First-principles data

compound & case & method & Rh-Cl distance in the transition state (breaking bond) [Å] & Cl-Si distance in the transition state (forming bond) [Å] & magnitude of the transition state's imaginary frequency (rigid slab) [cm-1] & net Bader charge on the adsorbate in the transition state [e] & zero-point correction to the forward barrier [eV] \\
\hline
RhCl(CO)$_2$* + Si* → Rh(CO)$_2$* + SiCl* on Rh(211) (3.7 Si/nm² precoverage) & 1.07 nm² cell & rev-vdW-DF2 & 3.51 & 2.65 & 58 & -0.48 & -0.02 \\